Sc4NiCu3 (space group P4/mmm) by DFT-LDA -> density of states within about 0.2 eV of the Fermi level 0.727 states/eV per atom
Mg2SrO3 (space group No. 164) by r²SCAN -> volume 11.7 Å³/atom
CaMgO2 (space group No. 59), +2.4% biaxial strain in the (001) plane, other dimensions held by r2SCAN+D3(BJ)-ATM -> energy relative to the unstrained cell 13.06 meV/atom, mean in-plane stress, positive in tension 7.222 GPa
Y3LuO8 (space group No. 8) by r²SCAN -> formation energy -3.23 eV/atom
AgAlP2Se5S (space group No. 1) by r2SCAN+D3(BJ) (remark: without LO-TO splitting) -> highest zone-center phonon frequency 526 cm-1
Ag2HgGeTe4 (space group No. 82), -0.75% biaxial strain in the (001) plane by r²SCAN (remark: doubtful: the gap is so narrow that the bands may be crossed or inverted) -> calculated smallest direct gap 0.091 eV
ReRu2 (space group No. 194) by r2SCAN-L -> density of states within about 0.2 eV of the Fermi level 0.764 states/eV per atom
In2CS (space group No. 122) by GGA-PBEsol (remark: doubtful) -> mean electronic relative permittivity 9.297, long-wavelength refractive index (mean over directions) 3.049
NiPtPd8Bi2 (space group No. 12), at 6 GPa by r²SCAN (remark: without LO-TO splitting) -> highest zone-center phonon frequency 212 cm-1
FeRh4Ge3 (space group No. 123) by PET-OMat-S (machine-learned potential) -> formation energy -0.27 eV/atom
KN3 (space group No. 166) by GGA-PBEsol -> formation energy -0.24 eV/atom; vs measured: KN3 (I4/mcm): formation enthalpy = -1.4 kJ/mol, or -0.00363 eV/atom (298 K)
Ga2ZnGeO6 (space group No. 146) by GGA-PBEsol -> elastic Debye temperature 557.6 K
Zr2TeSe6 (space group No. 12) by rVV10 (remark: without LO-TO splitting) -> highest zone-center phonon frequency 227 cm-1
Cd4Zn4S5Se3 (space group No. 160), on the lattice of Mg4Zn4S5Se3 by r²SCAN -> calculated smallest direct gap 1.328 eV
GaIn3As4 (space group No. 164) by r²SCAN (remark: without LO-TO splitting) -> highest zone-center phonon frequency 151 cm-1
BaMgInSn2 (space group I-4m2) by SevenNet-0 (machine-learned potential) -> volume 31.1 Å³/atom